Computed values

Calculations on Ge7C (Pm) with HSE06 yield a density of states within about 0.2 eV of the Fermi energy of 0.046 states/eV per atom. Calculations on delta-Al3Ni2 (+4.5% shear strain between [1-100] and [11-20]) with r2SCAN yield a density of states within about 0.2 eV of the Fermi energy of 0.241 states/eV per atom, an E_strained − E_unstrained of 7.666 meV atom⁻¹ and a τ of 4.077 GPa.